According to r²SCAN, the (01$\bar{1}$2) facet of aktashite (As$_4$Cu$_6$Hg$_3$S$_{12}$) has a surface energy per unit area of 0.35 J/m2.